DFT results

Compound & Symmetry & Case & Method & Volume [Å³/atom] \\
\hline
AlGa3N3Sb & P3m1 & under biaxial strain of +3% in the (0001) plane & rev-vdW-DF2 & 15.9 \\